Simulation summary

crystal	space group	case	functional	result
Zn2Ca2Sr	P4/mbm	Mg_Zn, site fraction 1/12	DFT-PBEsol	energy of substitution 0.5 eV
L12 GaFe3	Pm-3m	(3 1 1)-oriented surface, 6.5 Å thick layer	DFT-HSE06	work function Φ 4.2 eV